Computed values

| Formula | Space group | System | Functional | Result |
|---|---|---|---|---|
| Na6ZnGe2 (010) | C2/m | d_slab = 7.8 Å | vdW-DF | density of states N(E) averaged over approximately E_F ± 0.2 eV 0.350 states/eV per atom |
| TaSe2 | P63/mmc | - | LDA | density of states N(E) averaged over approximately E_F ± 0.2 eV 0.835 states/eV per atom |
| Ta2PdS6 | C2/m | isolated sheet, 2 layers thick | rev-vdW-DF2 | density of states N(E) averaged over approximately E_F ± 0.2 eV 0.146 states/eV per atom |
| 1T-titanium diselenide | P-3m1 | - | PBE+D3(BJ) | density of states N(E) averaged over approximately E_F ± 0.2 eV 0.310 states/eV per atom; average v_F 4.195 10⁵ m/s |
| Mn2Co (001) | Fmmm | d_slab = 12.0 Å | GGA-PBEsol | density of states N(E) averaged over approximately E_F ± 0.2 eV 1.873 states/eV per atom; spin polarisation near the Fermi level 20.21 %; maximum local spin moment 1.950 μ_B |
| B2 CoGa (110) | - | d_slab = 8.1 Å | GGA-PBE | density of states N(E) averaged over approximately E_F ± 0.2 eV 0.809 states/eV per atom |
| CoNiSi4 (001) | C2/m | d_slab = 19.3 Å | GGA-PBEsol | density of states N(E) averaged over approximately E_F ± 0.2 eV 0.285 states/eV per atom |
| TiNbC | P3m1 | (11-20) surface, 7.7 Å film | GGA-PBE | density of states N(E) averaged over approximately E_F ± 0.2 eV 0.842 states/eV per atom |
| CoB4 (cobalt tetraboride) | Pnnm | (010)-oriented surface, d_slab = 10.6 Å | revPBE | density of states N(E) averaged over approximately E_F ± 0.2 eV 0.390 states/eV per atom |
| Zn2Al5 | C2/m | - | GGA-PBE | density of states N(E) averaged over approximately E_F ± 0.2 eV 0.378 states/eV per atom |
| Ru3Ga (0001) | P63/mmc | d_slab = 10.8 Å | GGA-PBE | density of states N(E) averaged over approximately E_F ± 0.2 eV 1.298 states/eV per atom |
| ZrTe2 | P-3m1 | sheet, 3 layers | LDA | density of states N(E) averaged over approximately E_F ± 0.2 eV 0.320 states/eV per atom |